Calculated properties

Q: What does PET-OMat-S (machine-learned potential) give for Y3ScCu4 (P4/mmm)?
A: The heat of formation is -0.25 eV per atom.

Q: What does r2SCAN+SOC give for La2AsTe (R-3m)?
A: The heat of formation is -1.91 eV per atom.

Task: estimate the GGA-PBEsol result for Pt2FeNb (P4/mmm).
Answer: heat of formation -0.49 eV per atom

Task: estimate the GGA-PBEsol result for NbNi2Al3 (P4/mmm).
Answer: heat of formation -0.56 eV per atom

Q: What does HSE06 give for BiRb2CsF6 (R3)?
A: The heat of formation is -2.69 eV per atom.

Task: estimate the PET-OMat-S (machine-learned potential) result for Mn4PtCo3 (Im-3m).
Answer: heat of formation -0.11 eV per atom

Task: estimate the HSE06 result for MgZnPb2As4 (I-4) (remark: doubtful: it includes the strain energy of another functional's geometry).
Answer: heat of formation -0.16 eV per atom

Task: estimate the GGA-PBEsol result for Ba4SbTe2I (I4/mmm).
Answer: heat of formation -1.64 eV per atom